Simulation summary

Cl-doped cubic ZnS (F-43m) with 3.12% of the S sites substituted (8.0×10²⁰ cm⁻³), without spin-orbit coupling, periodic arrangement of neutral dopant atoms, undoped bulk r2SCAN cell dimensions; LAK on r2SCAN geometries (remark: not checked against measurements); dopant scattering strength for electrons 1.17 eV from the band edge at scattering vector 0.58 Å⁻¹, as rms matrix element times cell volume 54 eV Å³
AlSb (F-43m) with Te on 6.25% of the Sb sites (1.1×10²¹ cm⁻³), periodic array of neutral dopants, at the undoped r2SCAN+rVV10 lattice, no spin-orbit coupling; LAK on r2SCAN geometries (remark: not checked against measurements); dopant scattering strength for electrons 0.02 eV from the band edge at scattering vector 1.02 Å⁻¹, as rms matrix element times cell volume 49 eV Å³
InAs (F-43m) with Sb on 3.12% of the As sites (5.6×10²⁰ cm⁻³), periodic array of neutral dopants, at the undoped r2SCAN+rVV10 lattice, no spin-orbit coupling; TASK on r2SCAN geometries (remark: not checked against measurements); dopant scattering strength for electrons 1.27 eV from the band edge at scattering vector 0.90 Å⁻¹, as rms matrix element times cell volume 66 eV Å³
Al-doped GaN (P63mc, 1.39% of Ga sites substituted, 6.1×10²⁰ cm⁻³), without spin-orbit coupling, periodic arrangement of neutral dopant atoms, undoped bulk r2SCAN cell dimensions; r2SCAN meta-GGA (remark: not checked against measurements); dopant scattering strength for electrons 0.65 eV from the band edge at scattering vector 0.40 Å⁻¹, as rms matrix element times cell volume 23 eV Å³
carbon-doped cubic BN (space group F-43m), 1.56% B-site substitution, 1.3×10²¹ cm⁻³, periodic dopant array, charge state q = 0, cell fixed to the undoped r2SCAN lattice, local symmetry 3m, no SOC; r2SCAN meta-GGA (remark: not checked against measurements); dopant scattering strength for electrons 0.00 eV from the band edge at scattering vector 1.74 Å⁻¹, as rms matrix element times cell volume 64 eV Å³
MgZnO$_2$ (Pmc21) with 6.25% of the Zn sites occupied by Al (1.3×10²¹ cm⁻³), ordered alloy, neutral dopants in a periodic supercell, undoped r2SCAN lattice parameters, without SOC; TASK on r2SCAN geometries (remark: not checked against measurements); dopant scattering strength for electrons 1.26 eV from the band edge at scattering vector 0.74 Å⁻¹, as rms matrix element times cell volume 19 eV Å³
heavily tellurium-doped GaSb (F-43m, 1.1×10²¹ dopant atoms/cm³ on 6.25% of the antimony sites), periodic doping, neutral charge state, lattice vectors held at pristine r2SCAN+rVV10 values, SOC off; LAK on r2SCAN geometries (remark: not checked against measurements); dopant scattering strength for electrons 0.17 eV from the band edge at scattering vector 1.03 Å⁻¹, as rms matrix element times cell volume 41 eV Å³
3C polytype of SiC (F-43m) with vanadium substituting for 3.12% of the silicon at a dopant density of 1.5×10²¹ cm⁻³, periodic dopant array, charge state q = 0, cell fixed to the undoped r2SCAN lattice, local symmetry -42m, no SOC; LAK on r2SCAN geometries (remark: not checked against measurements; another form is close in energy, and other methods may prefer it); dopant scattering strength for electrons 0.00 eV from the band edge at scattering vector 1.44 Å⁻¹, as rms matrix element times cell volume 4 eV Å³